* TaSi4C5 (space group P3m1), P substituting for C (site 3 of 5), 1 in 20: DFT (PBEsol) electronic density of states near the Fermi level (within about 0.4 eV) 0.170 states/eV per atom
* AlCu (space group P4/mmm): PBE+D3 electronic density of states near the Fermi level (within about 0.4 eV) 0.307 states/eV per atom
* In3Sb (space group Pmm2): DFT (PBEsol) electronic density of states near the Fermi level (within about 0.4 eV) 0.428 states/eV per atom
* NbW₂MoSe₈ (space group Pmm2), neutral Se-on-W antisite (Se_W) (site 2 of 2), 24-atom cell: DFT (PBE) electronic density of states near the Fermi level (within about 0.4 eV) 0.470 states/eV per atom
* HfPt₂Se₃Te₃ (space group P3m1), Sn on the Hf site (Sn_Hf), 1 in 4: optB88-vdW (remark: doubtful: the average over energy may be far from the value at the Fermi level itself, and can even change the other way) electronic density of states near the Fermi level (within about 0.4 eV) 0.267 states/eV per atom
* Hf₄CNS₂ (space group P3̄m1), neutral interstitial B atom (Bᵢ), 32-atom cell: DFT-LDA electronic density of states near the Fermi level (within about 0.4 eV) 0.252 states/eV per atom
* A15 Zr₃Sn: DFT (PBEsol) electronic density of states near the Fermi level (within about 0.4 eV) 1.264 states/eV per atom
* AgSbI₄ (space group P3m1), Zn on the Sb site (Zn_Sb), 1 in 4: PBE+D3 (remark: doubtful: the average over energy may be far from the value at the Fermi level itself, and can even change the other way) electronic density of states near the Fermi level (within about 0.4 eV) 0.482 states/eV per atom
* ZrTaTe4 (space group P-3m1): LDA (VWN) electronic density of states near the Fermi level (within about 0.4 eV) 0.513 states/eV per atom
* Li₂AuP (space group P6₃/mmc): revPBE electronic density of states near the Fermi level (within about 0.4 eV) 0.069 states/eV per atom
* BeCu₃O₄ (space group P3m1), N on the O site (N_O) (site 1 of 4), 6.25% N: DFT (PBE) electronic density of states near the Fermi level (within about 0.4 eV) 0.825 states/eV per atom, net magnetic moment of the simulation cell (spin only) 0.038 Bohr magnetons, largest local magnetic moment (spin contribution) 0.005 Bohr magnetons
* Mo₃ReS₅Te₃ (space group Pm): rev-vdW-DF2 (remark: doubtful) electronic density of states near the Fermi level (within about 0.4 eV) 0.337 states/eV per atom